Calculated properties

Calculations on rock-salt PbTe (space group Fm-3m) with GW (G0W0@PBEsol) yield a theoretical min. direct gap of 1.053 eV. Measurements on it find a smallest direct gap of 0.32 eV (rocksalt, 300 K, direct).

With PBEsol, we obtain for a free-standing 2D crystal of In₄Se₃S a theoretical min. direct gap of 1.774 eV.

With HSE06@PBE, we obtain for orthorhombic ZnSiN₂ (space group Pna2₁) (+2.4% (010) biaxial strain) a theoretical min. direct gap of 4.790 eV.

With PBE0@PBE, we obtain for W2Se3Te (space group P3m1) (-0.5% biaxial strain in the (0001) plane) a theoretical min. direct gap of 2.465 eV.

Calculations on trigonal W₄S₇Te (space group P3m1) with GLLB-SC yield a theoretical min. direct gap of 1.093 eV.

With HSE06, we obtain for Hf2S3Se (space group P3m1) a theoretical min. direct gap of 2.191 eV.

With HSE06@PBE, we obtain for M'-TaLuO₄ a theoretical min. direct gap of 6.361 eV.

Calculations on TiSn2Si3O12 (space group P2) (+1% biaxial strain in the (100) plane) with r2SCAN yield a theoretical min. direct gap of 4.103 eV.

With GW (G0W0@PBE), we obtain for triclinic SnSeS (space group P1) a theoretical min. direct gap of 1.508 eV.

With HSE06+D3(BJ), we obtain for rhombohedral Al₄GaP₄As (space group R3m) (under 6 GPa pressure) a theoretical min. direct gap of 3.004 eV.

With HSE06@PBE, we obtain for lithium niobate-type ZnGeO₃ ((0001)-plane biaxial strain: +2%, cell clamped out of plane) a theoretical min. direct gap of 3.050 eV.

Calculations on rhombohedral HfLi₈O₆ (space group R-3) with WC yield a theoretical min. direct gap of 5.612 eV.